DFT results

Within PBE+D3(BJ), Na2Te3 (Cmce) is found to have a m_h* (harmonic average over directions) of 0.410 m₀.